{"formula": "CoSb2Te4", "case": "two-dimensional crystal, isotropic in-plane strain of +1.5%", "xc": "MACE-MPA-0 (machine-learned potential)", "ΔE vs. the undeformed cell [meV/atom]": 2.676, "mean in-plane stress (σxx + σyy)/2 (negative in compression) [N/m]": 1.331}
{"formula": "hafnium vanadium oxide HfVO4", "sg": "No. 14", "xc": "PBE+U", "magnetic moment per atom [Bohr magnetons per atom]": 0.17}
{"formula": "Hg4STe2Se", "sg": "No. 25", "xc": "MACE-MPA-0 (machine-learned potential)", "average volume per atom [Å^3/atom]": 33.0}
{"formula": "lanthanum iridium germanide LaIr3Ge2", "sg": "No. 191", "case": "[1-100] axis strained by +3%, remaining dimensions unchanged", "xc": "r²SCAN", "electronic density of states near the Fermi level (within about 0.2 eV) [states/eV per atom]": 0.296, "ΔE vs. the undeformed cell [meV/atom]": 15.09, "uniaxial stress (+ tensile, − compressive) [GPa]": 8.745}